Simulation summary

Crystal, Space group, Case, Method, Remark, Net spin moment of the cell [μB], Largest spin moment on one atom [μB]
RuLaBa2O6, "R-3, no. 148", "substitutional iridium impurity at the ruthenium site (Ir_Ru), 14.3% Ir", DFT (PBEsol), "doubtful: the moment doesn't fit the electron count, so bands are partly filled on this k-mesh", 15.6, 1.454
SnGeSe4, "I-4, no. 82", "substitutional indium impurity at the tin site (In_Sn), 1 in 5", DFT (PBE), -, 0.925, 0.074
Ge5SiN8, "Pm, no. 6", "substitutional gallium impurity at the germanium site (Ga_Ge) (site 1 of 5), 1 in 10", r2SCAN meta-GGA, -, 0.998, 0.188
VZnLi2O4, "P-6m2, no. 187", "neutral vacant vanadium site (Va_V), 32-atom cell", DFT (PBE), -, 0.151, 0.043
ilmenite SnCdO3, "R-3, no. 148", "neutral vacant tin site (Va_Sn), 30-atom cell", DFT (PBE), -, 4.001, 0.652
Ti2BiNaO6, "R3, no. 146", "neutral sodium antisite on the titanium site (Na_Ti) (6-fold site), 30-atom cell", DFT-LDA, -, 0.993, 0.342
GaAl3N4, "Pm-3m, no. 221", "substitutional oxygen impurity at the nitrogen site (O_N) (next to 6 Al), 1 in 16", DFT (PBEsol), doubtful, 0.329, 0.023
Mg2SeTe, "Pmn2_1, no. 31", "substitutional antimony impurity at the tellurium site (Sb_Te), 1 in 8", DFT-LDA, "doubtful: the moment doesn't fit the electron count, so bands are partly filled on this k-mesh", 0.851, 0.194